GdNaSSe (space group R3m), -1.5% equibiaxial strain in (0001) / MACE-MPA-0 (machine-learned potential) / average volume per atom 24.6 Å3/atom